Computed values

Calculations on monoclinic GeN4SiSn (space group Cm) with PW91 (remark: doubtful: it includes the strain energy of another functional's geometry) yield an energy of mixing from GeSi2N4 and GeSn2N4 in the R3m structure of 60.65 meV/atom.